DFT results

We ran LAK on r2SCAN geometries on a Zn atom (bonded to 4 O at 1.95 to 2.08 Å) in amorphous In-Ga-Zn oxide (In:Ga:Zn = 1:1:4) (defect-free, quenched sample 4) (remark: such values missed their lab check; a learned potential made the glass) and found that its ⁶⁷Zn NQCC (C_Q) is 17.0 MHz.
We ran HSE06 on r2SCAN geometries on a Zn atom (bonded to 6 O; to 4 O without the defect; 3.64 Å from the defect) at interstitial H (charge -1; as H on metal; nearest metals In at 1.8 Å, In at 1.9 Å, Ga at 3.1 Å, Ga at 3.2 Å and Zn at 3.4 Å) in InGaZnO4 in the amorphous state (remark: such values missed their lab check; a learned potential made the glass; usually not the lowest form at this charge; includes a lasting rearrangement of the glass) and found that its ⁶⁷Zn NQCC (C_Q) is -12.3 MHz.
When a Zn atom (bonded to 4 O at 1.91 to 2.09 Å) in amorphous mixed oxide of indium, gallium and zinc in the atomic proportions 2:2:1 (non-defective cell, melt-quench realization 6) is calculated with HSE06 on r2SCAN geometries (remark: such values missed their lab check; a learned potential made the glass; the sign means little, as η is near 1), the ⁶⁷Zn NQCC (C_Q) is 20.3 MHz.
We ran HSE06 on r2SCAN geometries on a Zn atom (bonded to 4 O at 1.88 to 1.98 Å) in amorphous mixed oxide of indium, gallium and zinc in the atomic proportions 2:1:1 (non-defective cell, melt-quench realization 7) (remark: such values missed their lab check; a learned potential made the glass) and found that its ⁶⁷Zn NQCC (C_Q) is 13.4 MHz.
We ran LAK on r2SCAN geometries on a Zn atom (bonded to 4 O at 1.92 to 2.17 Å) in amorphous In-Ga-Zn oxide (In:Ga:Zn = 1:2:1) (defect-free, quenched sample 3) (remark: such values missed their lab check; a learned potential made the glass) and found that its ⁶⁷Zn NQCC (C_Q) is 28.4 MHz.
We ran DFT (r2SCAN) on a Zn atom (bonded to 4 O; 3.72 Å from the defect) at interstitial H (charge -1; as a hydroxyl; nearest metals Zn at 2.4 Å, Zn at 2.4 Å, Zn at 2.6 Å, Zn at 2.6 Å and Zn at 2.7 Å) in a-Ga-Zn-O (cation ratio Ga:Zn = 1:5) (remark: such values missed their lab check; a learned potential made the glass; metals trap two of the electrons, and in HSE06 such forms are almost never as stable as charge +1; includes a lasting rearrangement of the glass) and found that its ⁶⁷Zn NQCC (C_Q) is -12.9 MHz and its quadrupolar asymmetry parameter η_Q is 0.61.
We ran HSE06 on r2SCAN geometries on a Zn atom (bonded to 4 O; 2.76 Å from the defect) (the higher in coupling of 2 such) at an O vacancy holding two H (charge +2; as one H on metal and a hydroxyl; the missing O was bonded to 2 In and 2 Zn; nearest metals In at 2.0 Å, Zn at 2.1 Å, In at 2.7 Å, Zn at 3.3 Å and Zn at 3.4 Å) in a-In-Zn-O (cation ratio In:Zn = 2:1) (remark: such values missed their lab check; a learned potential made the glass) and found that its ⁶⁷Zn NQCC (C_Q) is 21.8 MHz.
When a Zn atom (bonded to 4 O at 1.96 to 2.04 Å) in amorphous mixed oxide of indium, gallium and zinc in the atomic proportions 3:1:2 (non-defective cell, melt-quench realization 4) is calculated with r2SCAN with semicore states (remark: such values missed their lab check; a learned potential made the glass), the ⁶⁷Zn NQCC (C_Q) is 17.3 MHz.
When a Zn atom (bonded to 4 O; 3.99 Å from the defect) at an O vacancy holding two H (charge 0; as two H on metals; the missing O was bonded to 1 In and 3 Zn; nearest metals Zn at 2.1 Å, Zn at 2.1 Å, Zn at 2.3 Å, In at 2.3 Å and Zn at 3.2 Å) in a-In-Zn-O (cation ratio In:Zn = 1:3) is calculated with LAK on r2SCAN geometries (remark: such values missed their lab check; a learned potential made the glass), the ⁶⁷Zn NQCC (C_Q) is -17.2 MHz.
When a Zn atom (bonded to 4 O; to 5 O without the defect; 3.11 Å from the defect) at an O vacancy holding two H (charge 0; as two H on metals; the missing O was bonded to 2 In and 2 Zn; nearest metals Zn at 1.8 Å, In at 2.2 Å, In at 2.4 Å, Zn at 3.0 Å and Ga at 3.4 Å) in amorphous mixed oxide of indium, gallium and zinc in the atomic proportions 1:1:2 is calculated with DFT (r2SCAN) (remark: such values missed their lab check; a learned potential made the glass), the ⁶⁷Zn NQCC (C_Q) is -26.0 MHz and the quadrupolar asymmetry parameter η_Q is 0.67.
When a Zn atom (bonded to 4 O; 3.75 Å from the defect) at an O vacancy (charge 0; the missing O was bonded to 1 In and 2 Zn; nearest metals Zn at 1.6 Å, Zn at 1.7 Å, In at 1.9 Å, Zn at 3.0 Å and Zn at 3.0 Å) in amorphous mixed oxide of indium, gallium and zinc in the atomic proportions 1:3:6 is calculated with LAK on r2SCAN geometries (remark: such values missed their lab check; a learned potential made the glass; the sign means little, as η is near 1), the ⁶⁷Zn NQCC (C_Q) is -13.8 MHz.
When a Zn atom (bonded to 4 O; 3.51 Å from the defect) at an O vacancy (charge 0; the missing O was bonded to 2 In and 2 Zn; nearest metals Zn at 1.7 Å, In at 1.8 Å, In at 2.1 Å, Zn at 2.9 Å and Zn at 3.5 Å) in a-In-Zn-O (cation ratio In:Zn = 1:2) is calculated with DFT (r2SCAN) (remark: such values missed their lab check; a learned potential made the glass; it may ionize in a larger cell), the ⁶⁷Zn NQCC (C_Q) is -12.6 MHz and the quadrupolar asymmetry parameter η_Q is 0.53.
We ran LAK on r2SCAN geometries on a Zn atom (bonded to 4 O; 3.16 Å from the defect) at interstitial H (charge -1; as a hydroxyl; nearest metals Zn at 2.4 Å, In at 2.7 Å, In at 2.8 Å, Ga at 2.8 Å and Ga at 3.0 Å) in amorphous mixed oxide of indium, gallium and zinc in the atomic proportions 1:3:2 (remark: such values missed their lab check; a learned potential made the glass; it may ionize in a larger cell; metals trap two of the electrons, and in HSE06 such forms are almost never as stable as charge +1; the sign means little, as η is near 1) and found that its ⁶⁷Zn NQCC (C_Q) is 20.8 MHz.
When a Zn atom (bonded to 4 O at 1.93 to 2.05 Å) (the 2nd highest in coupling of 3 such) in a-In-Zn-O (cation ratio In:Zn = 1:5) (non-defective cell, melt-quench realization 2) is calculated with DFT (r2SCAN) (remark: such values missed their lab check; a learned potential made the glass), the ⁶⁷Zn NQCC (C_Q) is 19.5 MHz and the quadrupolar asymmetry parameter η_Q is 0.60.
We ran DFT (r2SCAN) on a Zn atom (bonded to 4 O; 3.55 Å from the defect) at an O vacancy (charge 0; the missing O was bonded to 1 In and 3 Zn; nearest metals In at 1.5 Å, Zn at 1.7 Å, Zn at 2.4 Å, Zn at 2.4 Å and In at 3.4 Å) in amorphous In-Zn oxide (In:Zn = 1:1) (remark: such values missed their lab check; a learned potential made the glass) and found that its ⁶⁷Zn NQCC (C_Q) is 20.5 MHz and its quadrupolar asymmetry parameter η_Q is 0.82.
When a Zn atom (bonded to 4 O; 3.97 Å from the defect) at an O vacancy (charge 0; the missing O was bonded to 2 Ga and 1 Zn; nearest metals Ga at 1.5 Å, Ga at 1.6 Å, Zn at 2.0 Å, Zn at 2.7 Å and Zn at 3.6 Å) in amorphous Ga-Zn oxide (Ga:Zn = 1:2) is calculated with LAK on r2SCAN geometries (remark: such values missed their lab check; a learned potential made the glass), the ⁶⁷Zn NQCC (C_Q) is 23.6 MHz.
We ran DFT (r2SCAN) on a Zn atom (bonded to 5 O at 1.97 to 2.43 Å) in a-Ga-Zn-O (cation ratio Ga:Zn = 1:1) (non-defective cell, melt-quench realization 1) (remark: such values missed their lab check; a learned potential made the glass) and found that its ⁶⁷Zn NQCC (C_Q) is -7.9 MHz and its quadrupolar asymmetry parameter η_Q is 0.71.
When a Zn atom (bonded to 3 O; to 4 O without the defect; 2.25 Å from the defect) at an O vacancy (charge 0; the missing O was bonded to 3 In; nearest metals In at 2.0 Å, Zn at 2.2 Å, In at 2.4 Å, In at 2.5 Å and In at 2.9 Å) in amorphous mixed oxide of indium, gallium and zinc in the atomic proportions 5:1:3 is calculated with HSE06 on r2SCAN geometries (remark: such values missed their lab check; a learned potential made the glass; the structure isn't a minimum in HSE06; it may ionize in a larger cell), the ⁶⁷Zn NQCC (C_Q) is -24.0 MHz.
We ran HSE06 on r2SCAN geometries on a Zn atom (bonded to 4 O; 2.76 Å from the defect) at an O vacancy holding one H (charge +1; as H on metal; the missing O was bonded to 1 In, 1 Ga and 2 Zn; nearest metals Ga at 1.8 Å, Zn at 2.0 Å, In at 2.1 Å, Zn at 2.7 Å and Zn at 3.0 Å) in amorphous In-Ga-Zn oxide (In:Ga:Zn = 5:1:6) (remark: such values missed their lab check; a learned potential made the glass) and found that its ⁶⁷Zn NQCC (C_Q) is 25.6 MHz.
We ran HSE06 on r2SCAN geometries on a Zn atom (bonded to 5 O; to 4 O without the defect; 3.55 Å from the defect) at an O vacancy (charge +2; the missing O was bonded to 2 In, 1 Ga and 1 Zn; nearest metals Zn at 1.8 Å, Ga at 2.5 Å, In at 2.6 Å, In at 2.7 Å and Zn at 3.5 Å) in amorphous mixed oxide of indium, gallium and zinc in the atomic proportions 4:2:3 (remark: such values missed their lab check; a learned potential made the glass; the structure isn't a minimum in HSE06; the sign means little, as η is near 1) and found that its ⁶⁷Zn NQCC (C_Q) is -18.6 MHz.